DFT results

[r2SCAN+rVV10] amorphous Ta2O5 with 4.7 OH per nm², reaction O-[C5H13O2Si]* + MoO2Cl2 → O-MoO2Cl* + [C5H13O2Si]Cl at a full inhibitor layer of trimethoxy(propyl)silane (bound by Si(nPr)(OMe)3 + H* → SiC5H13O2* + CH4O; 1.6 per nm²), less one molecule per cell,, 1.27 nm² cell (remark: an unconfirmed saddle; one patch of a glass that a learned potential made; the slab has a lower form): reacting Si···Cl separation at the transition state = 2.07 angstrom, reacting Mo···O separation at the transition state = 1.83 angstrom, reacting Si···O separation at the transition state = 2.07 angstrom, reacting Mo···Cl separation at the transition state = 3.76 angstrom
[r2SCAN+rVV10] OH-terminated amorphous SiO₂ (4.1 OH nm⁻²), reaction O-[C3H9Si]* + MoCl5 → O-MoCl4* + [C3H9Si]Cl at a full inhibitor layer of (dimethylamino)trimethylsilane (bound by SiMe3(NMe2) + H* → SiC3H9* + C2H7N; 2.8 per nm²), less one molecule per cell,, supercell area of 1.45 nm² (remark: an unconfirmed saddle; one patch of a glass that a learned potential made; the slab has a lower form): reacting Si···Cl separation at the transition state = 3.50 angstrom, reacting Mo···O separation at the transition state = 2.08 angstrom, reacting Si···O separation at the transition state = 2.91 angstrom, reacting Mo···Cl separation at the transition state = 2.34 angstrom